{"formula": "Ce₃TiO₈", "sg": "C2/m", "xc": "GGA-PBEsol", "mean distance from the Ti site to its 8 nearest neighbours [Å]": 2.160}
{"formula": "CoIrTi₂CuAl₅", "sg": "Pm", "xc": "GGA-PBEsol", "mean distance from the Ti site to its 8 nearest neighbours [Å]": 2.743}